compound, symmetry, theory, hole self-trapping energy [eV], separation between the STH level and the top of the valence band [eV]
hexagonal Ba3O26Si4Ta6, P-62m, r²SCAN, 1.022, 2.49